Calculated properties

Crystal, Space group, Functional, Result
GdV2O4, Pnma, HSE, calculated smallest valence-to-conduction band separation at the same k-point 1.66 eV; volumetric mass density 6.96 g/cm3; decomposition energy (negative if stable) 56 meV atom⁻¹
NaCuZrSe3, Pnma, r²SCAN, volume 22 A^3/atom
La5Pt4, C2/m, r²SCAN, E_form -1.1 eV atom⁻¹
zinc aluminum telluride (ZnAl2Te4), I-4, DD-RSH-CAM with spin-orbit coupling, calculated band gap E_g 2.4 eV